DFT results

When K2SeS in P63mc (+1.5% biaxial strain in the (0001) plane) is calculated with MACE-MPA-0 (machine-learned potential), the energy relative to the unstrained structure is 1.843 meV/atom and the ⟨σ∥⟩ (tension positive) is 0.571 GPa.

We ran HSE12s on iron monosilicide (FeSi) in Pm-3m (+1% biaxial strain in the (110) plane) and found that its energy relative to the unstrained structure is 2.784 meV/atom and its ⟨σ∥⟩ (tension positive) is 4.429 GPa.

We ran MS1 on HP-clinoenstatite magnesium metasilicate (-2.25% biaxial strain in the (001) plane, other dimensions held) and found that its energy relative to the unstrained structure is 10.14 meV/atom and its ⟨σ∥⟩ (tension positive) is -7.047 GPa.

We ran MACE-MPA-0 (machine-learned potential) on Fe2AlSi in P4/mmm (-2.4% biaxial strain in the (100) plane) and found that its energy relative to the unstrained structure is 16.06 meV/atom and its ⟨σ∥⟩ (tension positive) is -10.14 GPa.

We ran rVV10 on A-type lanthanum oxide (+2.4% biaxial strain in the (10-10) plane) and found that its energy relative to the unstrained structure is 6.513 meV/atom and its ⟨σ∥⟩ (tension positive) is 2.540 GPa.

When 6H-SiC in P63mc (+1% biaxial strain in the (10-10) plane, other dimensions held) is calculated with DFT (r2SCAN), the energy relative to the unstrained structure is 3.792 meV/atom and the ⟨σ∥⟩ (tension positive) is 5.762 GPa.

We ran r2SCAN+D3(BJ) on Bi2OS2 in P4/nmm (+2% biaxial strain in the (001) plane) and found that its energy relative to the unstrained structure is 10.06 meV/atom and its ⟨σ∥⟩ (tension positive) is 3.625 GPa.

We ran PET-OMAD-S (machine-learned potential) on huanzalaite (magnesium tungstate) (+1% biaxial strain in the (001) plane) and found that its energy relative to the unstrained structure is 1.634 meV/atom and its ⟨σ∥⟩ (tension positive) is 2.343 GPa.

We ran BEEF-vdW on Al6P5As in C222 (+0.8% uniaxial strain along [010]) and found that its energy relative to the unstrained structure is 0.364 meV/atom and its axial stress under uniaxial loading (tensile positive) is 0.699 GPa.

When GaAlN2 in P4/mmm (+1% biaxial strain in the (100) plane) is calculated with PET-MAD-S 1.6 (machine-learned potential), the energy relative to the unstrained structure is 3.369 meV/atom and the ⟨σ∥⟩ (tension positive) is 6.097 GPa.

We ran MACE-MPA-0 (machine-learned potential) on Li2TlAsI6 in R-3 (+2% uniaxial strain along [0001], other dimensions held) and found that its energy relative to the unstrained structure is 0.623 meV/atom and its axial stress under uniaxial loading (tensile positive) is 0.259 GPa.

When B4N3As in P3m1 (+2.4% biaxial strain in the (0001) plane) is calculated with PET-MAD-S 1.6 (machine-learned potential), the energy relative to the unstrained structure is 11.74 meV/atom and the ⟨σ∥⟩ (tension positive) is 10.68 GPa.

When KAlSeTe in I212121 (+2.4% uniaxial strain along [010]) is calculated with DFT-PBEsol, the energy relative to the unstrained structure is 2.070 meV/atom and the axial stress under uniaxial loading (tensile positive) is 0.872 GPa.

When LaAuSe2 in Pnnm (-3% biaxial strain in the (010) plane) is calculated with DFT-PBEsol, the energy relative to the unstrained structure is 5.155 meV/atom and the ⟨σ∥⟩ (tension positive) is -1.011 GPa.

When CrSbF6 in R-3 (+4.5% shear strain between [1-100] and [0001]) is calculated with PET-OMat-S (machine-learned potential), the energy relative to the unstrained structure is 2.812 meV/atom and the shear component of the stress tensor is 1.440 GPa.

We ran r2SCAN+D3(BJ) on ZnN6 in P21/c (+0.75% uniaxial strain along [010]) and found that its energy relative to the unstrained structure is 0.041 meV/atom and its axial stress under uniaxial loading (tensile positive) is 0.145 GPa.

When CaFe2O4-type strontium indate (-3% biaxial strain in the (010) plane, other dimensions held) is calculated with DFT (r2SCAN) (remark: doubtful: two programs disagree under PBEsol), the energy relative to the unstrained structure is 26.06 meV/atom.

When Sn5S2Se2Te in R3m (-2.4% biaxial strain in the (10-10) plane) is calculated with PET-OMat-S (machine-learned potential), the energy relative to the unstrained structure is 1.571 meV/atom and the ⟨σ∥⟩ (tension positive) is -0.904 GPa.

We ran DFT (r2SCAN) on ferroelectric LiTaO3 in R3c (+3% biaxial strain in the (0001) plane) and found that its energy relative to the unstrained structure is 12.97 meV/atom and its ⟨σ∥⟩ (tension positive) is 6.679 GPa.

When K2MgH3F in Immm (-1% biaxial strain in the (001) plane) is calculated with PET-MAD-S 1.6 (machine-learned potential), the energy relative to the unstrained structure is 0.759 meV/atom and the ⟨σ∥⟩ (tension positive) is -0.802 GPa.

When CsK3AuCl3 in Pm-3m (+3% biaxial strain in the (111) plane) is calculated with PET-OMat-S (machine-learned potential), the energy relative to the unstrained structure is 3.873 meV/atom and the ⟨σ∥⟩ (tension positive) is 0.540 GPa.

We ran EAM (force field) on PtAu2 in C2/m (+2.4% uniaxial strain along [100], other dimensions held) and found that its energy relative to the unstrained structure is 7.484 meV/atom and its axial stress under uniaxial loading (tensile positive) is 5.475 GPa.

We ran PET-OMat-S (machine-learned potential) on A15 V3Ir (+1.5% shear strain between [001] and [110]) and found that its energy relative to the unstrained structure is 0.907 meV/atom and its shear component of the stress tensor is 1.446 GPa.

We ran DFT (r2SCAN) on InAl3Sb4 in P3m1 (+3% biaxial strain in the (11-20) plane) and found that its energy relative to the unstrained structure is 18.39 meV/atom and its ⟨σ∥⟩ (tension positive) is 3.091 GPa.

When zinc-blende boron phosphide (-2.4% uniaxial strain along [001], other dimensions held) is calculated with GFN1-xTB (tight binding), the energy relative to the unstrained structure is 6.676 meV/atom and the axial stress under uniaxial loading (tensile positive) is -7.555 GPa.

We ran DFT (r2SCAN) on VMnAl2 in F-43m (-2% uniaxial strain along [110]) and found that its energy relative to the unstrained structure is 3.002 meV/atom and its axial stress under uniaxial loading (tensile positive) is -3.731 GPa.

When Mn2Ge in P63/mmc (+1.5% shear strain between [0001] and [11-20]) is calculated with HISS (remark: doubtful), the energy relative to the unstrained structure is 0.296 meV/atom and the shear component of the stress tensor is 0.350 GPa.

When Mg2SSe in I-42d (-3% biaxial strain in the (001) plane) is calculated with DFT (r2SCAN), the energy relative to the unstrained structure is 7.821 meV/atom and the ⟨σ∥⟩ (tension positive) is -1.769 GPa.

When wurtzite beryllium oxide (+1.8% shear strain between [11-20] and [0001]) is calculated with r2SCAN+rVV10, the energy relative to the unstrained structure is 1.021 meV/atom and the shear component of the stress tensor is 2.637 GPa.

When SrRu2O6 in P-31m (+0.75% shear strain between [1-100] and [0001]) is calculated with DFT (r2SCAN), the energy relative to the unstrained structure is 0.093 meV/atom and the shear component of the stress tensor is 0.290 GPa.

We ran r2SCAN+SOC on Rb2PdS2 in Immm (+1% uniaxial strain along [100]) and found that its energy relative to the unstrained structure is 0.754 meV/atom and its axial stress under uniaxial loading (tensile positive) is 0.911 GPa.

When In2Ga3P3As2 in R3m (+0.5% biaxial strain in the (11-20) plane) is calculated with DFT (r2SCAN), the energy relative to the unstrained structure is 0.564 meV/atom and the ⟨σ∥⟩ (tension positive) is 0.766 GPa.